1. a free-standing (001) film of 6 cation layers cut from polar orthorhombic (Pca21) Hf0.5Zr0.5O2, polar axis c, Hf and Zr in alternate planes, 1×2 cell, with 2 × (OH⁻ added on the positive face and H⁺ added on the negative face), doped with 1 Ti for Hf per 53 Å² cell, dopants in the outermost cation layer at the polarization's negative face: LDA on r2SCAN+rVV10 geometries (remark: not checked against measurements; sensitive to the arrangement of H) E_vac offset change vs. undoped film (P+ face minus P− face) -1.27 eV
2. free-standing Hf0.5Zr0.5O2 slab (parent phase: polar orthorhombic Pca21, orientation: (001), cation layers: 6), polar axis c, Hf and Zr in alternate planes, 1×2 cell, with 2 × (OH⁻ added on the positive face and H⁺ added on the negative face), doped with 2 N for O and 1 O vacancy per 53 Å² cell, dopants in the middle layers: r2SCAN on r2SCAN+rVV10 geometries (remark: not checked against measurements; includes the doped film's leaving its phase; sensitive to the arrangement of H; its sign can depend on which middle layer the dopants took) E_vac offset change vs. undoped film (P+ face minus P− face) -1.82 eV
3. free-standing Hf0.5Zr0.5O2 slab (parent phase: polar orthorhombic Pca21, orientation: (100), cation layers: 6), polar axis c, Hf and Zr in alternate planes, 1×2 cell, bare, doped with 2 La for Hf and 1 O vacancy per 51 Å² cell, dopants in the middle layers: r2SCAN+rVV10 (remark: not checked against measurements; the doped film is only metastable; its sign can depend on which middle layer the dopants took) doping-induced change in the vacuum-level step (face with the higher undoped vacuum level minus face with the lower) -0.74 eV
4. free-standing Hf0.5Zr0.5O2 slab (parent phase: polar orthorhombic Pca21, orientation: (100), cation layers: 6), polar axis c, Hf and Zr in alternate planes, 1×2 cell, bare, doped with 2 Gd for Hf and 1 O vacancy per 51 Å² cell, dopants in the middle layers: LDA on r2SCAN+rVV10 geometries (remark: not checked against measurements; the doped film is only metastable; its sign can depend on which middle layer the dopants took) doping-induced change in the vacuum-level step (face with the higher undoped vacuum level minus face with the lower) -0.39 eV
5. free-standing HfO2 slab (parent phase: polar orthorhombic Pca21, orientation: (001), cation layers: 6), polar axis c, 1×2 cell, with 2 × (OH⁻ added on the positive face and H⁺ added on the negative face), doped with 1 La for Hf and 1 interstitial H per 52 Å² cell, dopants in the outermost cation layer at the polarization's negative face: PBEsol on r2SCAN+rVV10 geometries (remark: not checked against measurements; sensitive to the arrangement of H) E_vac offset change vs. undoped film (P+ face minus P− face) 0.45 eV
6. free-standing Hf0.5Zr0.5O2 slab (parent phase: polar orthorhombic Pca21, orientation: (100), cation layers: 6), polar axis c, Hf and Zr in alternate planes, 1×2 cell, bare, doped with 1 Ge for Hf per 51 Å² cell, dopants in the middle layers: LDA on r2SCAN+rVV10 geometries (remark: not checked against measurements; includes the doped film's leaving its phase; its sign can depend on which middle layer the dopants took) doping-induced change in the vacuum-level step (face with the higher undoped vacuum level minus face with the lower) -0.11 eV
7. free-standing Hf0.5Zr0.5O2 slab (parent phase: polar orthorhombic Pca21, orientation: (001), cation layers: 6), polar axis c, Hf and Zr in alternate planes, 1×2 cell, with 2 × (OH⁻ added on the positive face and H⁺ added on the negative face), doped with 1 Sr for Hf and 1 O vacancy per 53 Å² cell, dopants in the outermost cation layer at the polarization's negative face: LDA on r2SCAN+rVV10 geometries (remark: not checked against measurements; sensitive to the arrangement of H) E_vac offset change vs. undoped film (P+ face minus P− face) -0.74 eV
8. free-standing HfO2 slab (parent phase: polar orthorhombic Pca21, orientation: (001), cation layers: 6), polar c axis, 1×2 supercell, 2 OH⁻ adsorbed on the positive surface and as many H⁺ on the negative, 2 Lu substituting for Hf and 1 O vacancy, all per 52 Å² cell, dopants in the central layers: PBEsol on r2SCAN+rVV10 geometries (remark: not checked against measurements; sensitive to the arrangement of H; its sign can depend on which middle layer the dopants took) E_vac offset change vs. undoped film (P+ face minus P− face) -1.39 eV
9. free-standing ZrO2 slab (parent phase: polar orthorhombic Pca21, orientation: (001), cation layers: 6), polar axis c, 1×2 cell, with 2 × (OH⁻ added on the positive face and H⁺ added on the negative face), doped with 2 N for O and 1 O vacancy per 53 Å² cell, dopants in the middle layers: LDA on r2SCAN+rVV10 geometries (remark: not checked against measurements; the doped film is only metastable; sensitive to the arrangement of H; its sign can depend on which middle layer the dopants took) E_vac offset change vs. undoped film (P+ face minus P− face) 0.14 eV
10. free-standing HfO2 slab (parent phase: polar orthorhombic Pca21, orientation: (001), cation layers: 6), polar c axis, 1×2 supercell, 2 OH⁻ adsorbed on the positive surface and as many H⁺ on the negative, 2 In substituting for Hf and 1 O vacancy, all per 52 Å² cell, dopants in the central layers: LDA on r2SCAN+rVV10 geometries (remark: not checked against measurements; sensitive to the arrangement of H; its sign can depend on which middle layer the dopants took) E_vac offset change vs. undoped film (P+ face minus P− face) -1.37 eV
11. free-standing Hf0.5Zr0.5O2 slab (parent phase: polar orthorhombic Pca21, orientation: (100), cation layers: 6), polar axis c, Hf and Zr in alternate planes, 1×2 cell, bare, doped with 2 Y for Hf and 1 O vacancy per 51 Å² cell, dopants in the middle layers: r2SCAN on r2SCAN+rVV10 geometries (remark: not checked against measurements; the doped film is only metastable; its sign can depend on which middle layer the dopants took) doping-induced change in the vacuum-level step (face with the higher undoped vacuum level minus face with the lower) -0.44 eV
12. free-standing ZrO2 slab (parent phase: polar orthorhombic Pca21, orientation: (001), cation layers: 6), polar axis ∥ c, per 1×2 cell of 53 Å²: 2 OH⁻ on the positive face, 2 H⁺ on the negative face, 2 Al-for-Zr substitutions, 1 O vacancy, with Al in the surface cation layer at the negative end of the polarization: r2SCAN+rVV10 (remark: not checked against measurements; includes a lasting rearrangement of the host; sensitive to the arrangement of H) E_vac offset change vs. undoped film (P+ face minus P− face) -1.02 eV
13. free-standing ZrO2 slab (parent phase: polar orthorhombic Pca21, orientation: (001), cation layers: 6), polar axis ∥ c, per 1×2 cell of 53 Å²: 2 OH⁻ on the positive face, 2 H⁺ on the negative face, 1 Sr-for-Zr substitutions, 1 O vacancy, with Sr in the surface cation layer at the positive end of the polarization: LDA on r2SCAN+rVV10 geometries (remark: not checked against measurements; sensitive to the arrangement of H) E_vac offset change vs. undoped film (P+ face minus P− face) 0.53 eV
14. free-standing HfO2 slab (parent phase: polar orthorhombic Pca21, orientation: (001), cation layers: 6), polar axis c, 1×2 cell, with 2 × (OH⁻ added on the positive face and H⁺ added on the negative face), doped with 1 Y for Hf and 1 interstitial H per 52 Å² cell, dopants in the outermost cation layer at the polarization's positive face: LDA on r2SCAN+rVV10 geometries (remark: not checked against measurements; sensitive to the arrangement of H) E_vac offset change vs. undoped film (P+ face minus P− face) -0.59 eV
15. free-standing HfO2 slab (parent phase: polar orthorhombic Pca21, orientation: (001), cation layers: 6), polar axis ∥ c, per 1×2 cell of 52 Å²: 2 OH⁻ on the positive face, 2 H⁺ on the negative face, 2 Sc-for-Hf substitutions, 1 O vacancy, with Sc in the surface cation layer at the negative end of the polarization: r2SCAN+rVV10 (remark: not checked against measurements; sensitive to the arrangement of H) E_vac offset change vs. undoped film (P+ face minus P− face) 0.03 eV
16. a free-standing (001) film of 6 cation layers cut from polar orthorhombic (Pca21) HfO2, polar axis c, 1×2 cell, with 2 × (OH⁻ added on the positive face and H⁺ added on the negative face), doped with 1 Ce for Hf per 52 Å² cell, dopants in the middle layers: r2SCAN+rVV10 (remark: not checked against measurements; includes a lasting rearrangement of the host; sensitive to the arrangement of H; its sign can depend on which middle layer the dopants took) E_vac offset change vs. undoped film (P+ face minus P− face) 0.20 eV
17. a free-standing (001) film of 6 cation layers cut from polar orthorhombic (Pca21) HfO2, polar axis c, 1×2 cell, with 2 × (OH⁻ added on the positive face and H⁺ added on the negative face), doped with 1 Ti for Hf per 52 Å² cell, dopants in the middle layers: PBEsol on r2SCAN+rVV10 geometries (remark: not checked against measurements; sensitive to the arrangement of H; its sign can depend on which middle layer the dopants took) E_vac offset change vs. undoped film (P+ face minus P− face) 0.00 eV
18. free-standing HfO2 slab (parent phase: polar orthorhombic Pca21, orientation: (001), cation layers: 6), polar axis ∥ c, per 1×2 cell of 52 Å²: 2 OH⁻ on the positive face, 2 H⁺ on the negative face, 2 Al-for-Hf substitutions, 1 O vacancy, with Al in the surface cation layer at the positive end of the polarization: r2SCAN on r2SCAN+rVV10 geometries (remark: not checked against measurements; includes a lasting rearrangement of the host; sensitive to the arrangement of H) E_vac offset change vs. undoped film (P+ face minus P− face) -0.96 eV
19. free-standing Hf0.5Zr0.5O2 slab (parent phase: polar orthorhombic Pca21, orientation: (001), cation layers: 6), polar axis c, Hf and Zr in alternate planes, 1×2 cell, with 2 × (OH⁻ added on the positive face and H⁺ added on the negative face), doped with 1 Si for Hf per 53 Å² cell, dopants in the middle layers: r2SCAN on r2SCAN+rVV10 geometries (remark: not checked against measurements; the doped film is only metastable; sensitive to the arrangement of H; its sign can depend on which middle layer the dopants took) E_vac offset change vs. undoped film (P+ face minus P− face) 1.11 eV
20. free-standing ZrO2 slab (parent phase: polar orthorhombic Pca21, orientation: (001), cation layers: 6), polar axis: c, cell: 1×2 (53 Å²), adsorbates per cell: 2 OH⁻ on the positive face and 2 H⁺ on the negative, doping per cell: 1 Ge_Zr, dopant position: outermost cation layer of the negative face: r2SCAN+rVV10 (remark: not checked against measurements; sensitive to the arrangement of H) E_vac offset change vs. undoped film (P+ face minus P− face) -0.98 eV
21. free-standing HfO2 slab (parent phase: polar orthorhombic Pca21, orientation: (001), cation layers: 6), polar axis c, 1×2 cell, with 2 × (OH⁻ added on the positive face and H⁺ added on the negative face), doped with 1 N for O and 1 F for O per 52 Å² cell, dopants in the outermost cation layer at the polarization's positive face: r2SCAN+rVV10 (remark: not checked against measurements; includes a lasting rearrangement of the host; sensitive to the arrangement of H) E_vac offset change vs. undoped film (P+ face minus P− face) -0.25 eV
22. a free-standing (001) film of 6 cation layers cut from polar orthorhombic (Pca21) ZrO2, polar axis c, 1×2 cell, with 2 × (OH⁻ added on the positive face and H⁺ added on the negative face), doped with 1 Ti for Zr per 53 Å² cell, dopants in the outermost cation layer at the polarization's positive face: LDA on r2SCAN+rVV10 geometries (remark: not checked against measurements; sensitive to the arrangement of H) E_vac offset change vs. undoped film (P+ face minus P− face) -0.08 eV
23. free-standing HfO2 slab (parent phase: polar orthorhombic Pca21, orientation: (001), cation layers: 6), polar c axis, 1×2 supercell, 2 OH⁻ adsorbed on the positive surface and as many H⁺ on the negative, 2 Sm substituting for Hf and 1 O vacancy, all per 52 Å² cell, dopants in the central layers: PBEsol on r2SCAN+rVV10 geometries (remark: not checked against measurements; the doped film is only metastable; sensitive to the arrangement of H; its sign can depend on which middle layer the dopants took) E_vac offset change vs. undoped film (P+ face minus P− face) -1.38 eV
24. free-standing HfO2 slab (parent phase: polar orthorhombic Pca21, orientation: (001), cation layers: 6), polar axis c, 1×2 cell, with 2 × (OH⁻ added on the positive face and H⁺ added on the negative face), doped with 1 Nb for Hf and 1 N for O per 52 Å² cell, dopants in the middle layers: LDA on r2SCAN+rVV10 geometries (remark: not checked against measurements; sensitive to the arrangement of H; its sign can depend on which middle layer the dopants took) E_vac offset change vs. undoped film (P+ face minus P− face) 0.13 eV
25. free-standing HfO2 slab (parent phase: polar orthorhombic Pca21, orientation: (001), cation layers: 6), polar axis ∥ c, per 1×2 cell of 52 Å²: 2 OH⁻ on the positive face, 2 H⁺ on the negative face, 2 Dy-for-Hf substitutions, 1 O vacancy, with Dy in the surface cation layer at the positive end of the polarization: PBEsol on r2SCAN+rVV10 geometries (remark: not checked against measurements; includes a lasting rearrangement of the host; sensitive to the arrangement of H) E_vac offset change vs. undoped film (P+ face minus P− face) 0.05 eV
26. free-standing HfO2 slab (parent phase: polar orthorhombic Pca21, orientation: (001), cation layers: 6), polar axis ∥ c, per 1×2 cell of 52 Å²: 2 OH⁻ on the positive face, 2 H⁺ on the negative face, 1 Be-for-Hf substitutions, 1 O vacancy, with Be in the surface cation layer at the positive end of the polarization: LDA on r2SCAN+rVV10 geometries (remark: not checked against measurements; includes a lasting rearrangement of the host; sensitive to the arrangement of H) E_vac offset change vs. undoped film (P+ face minus P− face) 0.18 eV